{"formula": "amorphous In-Ga-Zn-O (In:Ga:Zn = 2:3:1)", "case": "O atom (bonded to 1 In and 2 Ga; 3.47 Å from the defect) at interstitial H (charge -1; as a hydroxyl; nearest metals Ga at 2.6 Å, Ga at 2.6 Å, Ga at 2.8 Å, Ga at 3.4 Å and Zn at 3.4 Å)", "xc": "LAK on r2SCAN geometries", "remark": "such values missed their lab check; a learned potential made the glass; it may ionize in a larger cell; metals trap two of the electrons, and in HSE06 such forms are almost never as stable as charge +1", "¹⁷O QCC (C_Q) [MHz]": 4.79}